Q: What does r²SCAN+rVV10 give for rutile TiO2 ((100) film clamped to the lattice of RuO2, space group Pnn2) (remark: not checked against measurements)?
A: The O-projected weight of the valence band edge is 1, the Ti contribution to the conduction band minimum is 0.95 and the O contribution to the conduction band minimum is 0.05.